First-principles data

According to HSE06 + SOC, n-type carriers in FePSe [P21/c, No. 14] has a thermoelectric power (TEP) at 900 K with doping of 1e+18 per cubic centimetre of -240 μV/K, a thermoelectric power (TEP) at 900 K with doping of 1e+19 per cubic centimetre of -533 μV/K, a thermoelectric power (TEP) at 900 K with doping of 1e+20 per cubic centimetre of -362 μV/K and a thermoelectric power (TEP) at 900 K with doping of 1e+21 per cubic centimetre of -180 μV/K. According to r2SCAN + SOC, n-type carriers in BaAg2SnSe3S [P1, No. 1] (remark: The undoped crystal's own electrons and holes change the coefficient by 10 μV/K or more up to 10¹⁸ per cm³ at 600 K and up to 10¹⁹ at 900 K, and the second set's often at heavier doping and lower temperature too. Those values hang on the gap, and on giving electrons and holes the same relaxation time. r2SCAN usually makes a gap too narrow. HSE06 gives these bands a gap of 0.98 eV) has a thermoelectric power (TEP) at 900 K with doping of 1e+18 per cubic centimetre of -159 μV/K, a thermoelectric power (TEP) at 900 K with doping of 1e+19 per cubic centimetre of -307 μV/K, a thermoelectric power (TEP) at 900 K with doping of 1e+20 per cubic centimetre of -165 μV/K and a thermoelectric power (TEP) at 900 K with doping of 1e+21 per cubic centimetre of -81 μV/K. According to HSE06 + SOC, p-type carriers in phenakite (beryllium silicate) has a thermoelectric power (TEP) at 900 K with doping of 1e+18 per cubic centimetre of 828 μV/K, a thermoelectric power (TEP) at 900 K with doping of 1e+19 per cubic centimetre of 630 μV/K, a thermoelectric power (TEP) at 900 K with doping of 1e+20 per cubic centimetre of 431 μV/K and a thermoelectric power (TEP) at 900 K with doping of 1e+21 per cubic centimetre of 234 μV/K. According to r2SCAN + SOC, n-type carriers in alpha-BaAl2Ge2 (remark: The undoped crystal's own electrons and holes change the coefficient by 10 μV/K or more up to 10²⁰ per cm³ at 300 K, up to 10²⁰ at 600 K and up to 10²⁰ at 900 K, and the second set's often at heavier doping and lower temperature too. Those values hang on the overlap, and on giving electrons and holes the same relaxation time. r2SCAN can close a real gap. HSE06 gives these bands no gap) has a thermoelectric power (TEP) at 900 K with doping of 1e+18 per cubic centimetre of -30 μV/K, a thermoelectric power (TEP) at 900 K with doping of 1e+19 per cubic centimetre of -33 μV/K, a thermoelectric power (TEP) at 900 K with doping of 1e+20 per cubic centimetre of -57 μV/K and a thermoelectric power (TEP) at 900 K with doping of 1e+21 per cubic centimetre of -54 μV/K. According to HSE06 + SOC, n-type carriers in AgCuIn2Te2Se2 [C2, No. 5] has a thermoelectric power (TEP) at 900 K with doping of 1e+18 per cubic centimetre of -318 μV/K, a thermoelectric power (TEP) at 900 K with doping of 1e+19 per cubic centimetre of -163 μV/K and a thermoelectric power (TEP) at 900 K with doping of 1e+20 per cubic centimetre of -74 μV/K. At the r2SCAN + SOC level, n-type carriers in Zn3Sb4O6F6 [I-43m, No. 217] shows a thermoelectric power (TEP) at 900 K with doping of 1e+18 per cubic centimetre of -628 μV/K, a thermoelectric power (TEP) at 900 K with doping of 1e+19 per cubic centimetre of -430 μV/K, a thermoelectric power (TEP) at 900 K with doping of 1e+20 per cubic centimetre of -238 μV/K and a thermoelectric power (TEP) at 900 K with doping of 1e+21 per cubic centimetre of -83 μV/K. At the r2SCAN + SOC level, p-type carriers in Cs3HSe2O8 [C2/m, No. 12] (remark: The holes are so heavy that they may hop rather than move in bands, which the calculation assumes) shows a thermoelectric power (TEP) at 900 K with doping of 1e+18 per cubic centimetre of 878 μV/K, a thermoelectric power (TEP) at 900 K with doping of 1e+19 per cubic centimetre of 680 μV/K, a thermoelectric power (TEP) at 900 K with doping of 1e+20 per cubic centimetre of 482 μV/K and a thermoelectric power (TEP) at 900 K with doping of 1e+21 per cubic centimetre of 283 μV/K. At the HSE06 + SOC level, n-type carriers in AgBiF4 [P4/mmm, No. 123] shows a thermoelectric power (TEP) at 900 K with doping of 1e+18 per cubic centimetre of -569 μV/K, a thermoelectric power (TEP) at 900 K with doping of 1e+19 per cubic centimetre of -372 μV/K and a thermoelectric power (TEP) at 900 K with doping of 1e+20 per cubic centimetre of -185 μV/K.